{"compound": "Al(CH3)2F adsorbed on the Mo(110) surface", "method": "rev-vdW-DF2", "remark": "a pose with a barely broken bond is lower; some starts fell apart, so it may be short-lived", "shortest bond from adsorbate Al to surface Mo [Å]": 2.78, "shortest bond from adsorbate C to surface Mo [Å]": 2.50, "shortest bond from adsorbate F to surface Mo [Å]": 2.20, "longest Al-C bond length within the adsorbate [Å]": 2.06, "Al-F bond length within the adsorbate [Å]": 1.80}